compound & symmetry & case & functional & theoretical bandgap [eV] \\
\hline
Zr-Au compound ZrAu$_4$ & #87 & using the TiAu$_4$ cell parameters & PBEsol+SOC & 0.00 \\
La$_3$STe$_2$ & #12 & - & BEEF-vdW & 0.00 \\
ordered Mg$_{0.25}$Cd$_{0.25}$Zn$_{0.5}$Te & #38 & - & r²SCAN & 1.72 \\
cesium mercury bismuth fluoride (CsHgBiF$_6$) & #143 & - & evGW@r2SCAN & 5.85 \\